Simulation summary

r2SCAN predicts that Mg6PtZn (I4/mmm) has a Drude plasma frequency of 6.47 eV, a v_F,rms of 10.2 ×10⁵ m/s, an electrical resistivity times electron MFP of 12.6 ×10⁻¹⁶ Ω m², a smallest intraband plasma frequency of 5.45 eV, a Drude plasma energy (maximum over directions) of 6.93 eV and an electrical resistivity times electron mean free path (ρ·λ) for transport along the best axis of 11.4 ×10⁻¹⁶ Ω m². r2SCAN gives Ba₃CrN₃ (Cmcm) a number of electrons in occupied 5p states per Ba atom of 5.9, a normalized first moment of the occupied Ba 5p projected density of states about E_F of -14.13 eV, a number of electrons in occupied 3d states per Cr atom of 4.5, a normalized first moment of the occupied Cr 3d projected density of states about E_F of -3.47 eV, a number of electrons in occupied 2p states per N atom of 4.3 and a normalized first moment of the occupied N 2p projected density of states about E_F of -3.64 eV.